Formula	Case	Method	Ru–N(ammine) bond distance [Å]	min. Ru–water bond length [Å]	Longest Ru–OH2 bond length [Å]
aqueous [Ru(NH3)3(H2O)3]³⁺	octahedral, doublet	B3LYP-D4/C-PCM with no outer waters	2.074	2.080	2.116